First-principles data

compound, system, method, remark, result
"C-substituted AlP (F-43m, P-site dopant fraction 6.25%, dopant concentration 1.5×10²¹ cm⁻³)", "neutral dopants in a periodic supercell, undoped r2SCAN lattice parameters, without SOC", HSE06 on r2SCAN geometries, not checked against measurements, ε_v − ε_F 0.205 eV; conduction band minimum relative to the Fermi level 2.431 eV
SiGe (F-43m) with Be on 3.12% of the Si sites (7.3×10²⁰ cm⁻³), "ordered alloy, periodic array of neutral dopants, at the undoped r2SCAN lattice, no spin-orbit coupling", TASK on r2SCAN geometries, not checked against measurements, "Fermi level depth below the valence band maximum (undoped host, rigid-band approximation, same hole concentration) 0.501 eV; g(E_F) of the undoped host in the rigid-band model at equal hole concentration 5e+21 per eV per cm³"
GaP (F-43m) with Zn on 6.25% of the Ga sites (1.5×10²¹ cm⁻³), "periodic array of neutral dopants, at the undoped r2SCAN lattice, no spin-orbit coupling", r2SCAN, not checked against measurements, ε_v − ε_F 0.311 eV; conduction band minimum relative to the Fermi level 2.134 eV
GaSb (F-43m) at a substitutional Cd doping level of 5.5×10²⁰ cm⁻³ (Ga-site dopant fraction x = 3.12%), "neutral dopant repeated periodically, cell clamped at the dopant-free r2SCAN+rVV10 lattice, SO coupling ignored", LAK on r2SCAN geometries, not checked against measurements, "Fermi level depth below the valence band maximum (undoped host, rigid-band approximation, same hole concentration) 0.255 eV; g(E_F) of the undoped host in the rigid-band model at equal hole concentration 3.4e+21 per eV per cm³"
AlP (F-43m) at a substitutional C doping level of 7.6×10²⁰ cm⁻³ (P-site dopant fraction x = 3.12%), "neutral dopants in a periodic supercell, undoped r2SCAN lattice parameters, without SOC", LAK on r2SCAN geometries, not checked against measurements, "Fermi level depth below the valence band maximum (undoped host, rigid-band approximation, same hole concentration) 0.129 eV; g(E_F) of the undoped host in the rigid-band model at equal hole concentration 8.6e+21 per eV per cm³"
3C-SiC (F-43m) with Be on 6.25% of the Si sites (3.0×10²¹ cm⁻³), "periodic array of neutral dopants, at the undoped r2SCAN lattice, site symmetry -43m, no spin-orbit coupling", r2SCAN, "not checked against measurements; another form is close in energy, and other methods may prefer it", "Fermi level depth below the valence band maximum (undoped host, rigid-band approximation, same hole concentration) 0.433 eV; g(E_F) of the undoped host in the rigid-band model at equal hole concentration 2e+22 per eV per cm³"
cubic BN (F-43m) with C on 3.12% of the N sites (2.7×10²¹ cm⁻³), "periodic array of neutral dopants, at the undoped r2SCAN lattice, site symmetry -43m, no spin-orbit coupling", r2SCAN, "not checked against measurements; another form is close in energy, and other methods may prefer it", Fermi level position below the valence band maximum of the undoped host at the same hole concentration with a jellium background 0.319 eV
SiGe (F-43m) at a substitutional Cd doping level of 7.3×10²⁰ cm⁻³ (Ge-site dopant fraction x = 3.12%), "ordered alloy, periodically repeated neutral dopants, lattice constants fixed at the undoped r2SCAN values, no SOC", r2SCAN, not checked against measurements, Fermi level position below the valence band maximum of the undoped host at the same hole concentration with a jellium background 0.447 eV
GaP (F-43m) with Be on 3.12% of the Ga sites (7.7×10²⁰ cm⁻³), "periodic array of neutral dopants, at the undoped r2SCAN lattice, no spin-orbit coupling", r2SCAN, not checked against measurements, Fermi level position below the valence band maximum of the undoped host at the same hole concentration with a jellium background 0.215 eV
"Mg-substituted BP (F-43m, B-site dopant fraction 3.12%, dopant concentration 1.3×10²¹ cm⁻³)", "neutral dopants in a periodic supercell, undoped r2SCAN lattice parameters, without SOC", TASK on r2SCAN geometries, not checked against measurements, ε_v − ε_F 0.299 eV; conduction band minimum relative to the Fermi level 1.555 eV
AlSb (F-43m) at a substitutional Si doping level of 5.4×10²⁰ cm⁻³ (Sb-site dopant fraction x = 3.12%), "neutral dopant repeated periodically, cell clamped at the dopant-free r2SCAN+rVV10 lattice, SO coupling ignored", LAK on r2SCAN geometries, not checked against measurements, Fermi level position below the valence band maximum of the undoped host at the same hole concentration with a jellium background 0.180 eV
AlP (F-43m) with Be on 6.25% of the Al sites (1.5×10²¹ cm⁻³), "periodic array of neutral dopants, at the undoped r2SCAN lattice, no spin-orbit coupling", TASK on r2SCAN geometries, not checked against measurements, ε_v − ε_F 0.204 eV; conduction band minimum relative to the Fermi level 2.675 eV
magnesium-doped InAlP2 (P-4m2) containing 6.8×10²⁰ cm⁻³ of substitutional Mg_Al (6.25% of that sublattice), "ordered alloy, periodically repeated neutral dopants, lattice constants fixed at the undoped r2SCAN values, no SOC", TASK on r2SCAN geometries, not checked against measurements, ε_v − ε_F 0.202 eV; conduction band minimum relative to the Fermi level 2.780 eV
ZnSe (F-43m) at a substitutional P doping level of 6.9×10²⁰ cm⁻³ (Se-site dopant fraction x = 3.12%), "neutral dopants in a periodic supercell, undoped r2SCAN lattice parameters, without SOC", r2SCAN, not checked against measurements, "Fermi level depth below the valence band maximum (undoped host, rigid-band approximation, same hole concentration) 0.143 eV; g(E_F) of the undoped host in the rigid-band model at equal hole concentration 7.3e+21 per eV per cm³"
Ge (Fd-3m) doped with 1.56 at.% substitutional Cd (6.8×10²⁰ cm⁻³), "periodic charge-neutral doping, pristine r2SCAN lattice constants, SOC not included, using the L-valley conduction band edge", HSE06 on r2SCAN geometries, not checked against measurements, Fermi level position below the valence band maximum of the undoped host at the same hole concentration with a jellium background 0.495 eV
GaP (F-43m) at a substitutional Si doping level of 7.7×10²⁰ cm⁻³ (P-site dopant fraction x = 3.12%), "neutral dopants in a periodic supercell, undoped r2SCAN lattice parameters, without SOC", LAK on r2SCAN geometries, not checked against measurements, ε_v − ε_F 0.183 eV; conduction band minimum relative to the Fermi level 2.296 eV